## AlBP2 (P-4m2), at 4 GPa
TPSSh results
calculated smallest direct gap: 1.346 eV

## CdSiN₂ (No. 122), +2.4% equibiaxial strain in (001)
r2SCAN results
calculated smallest direct gap: 2.619 eV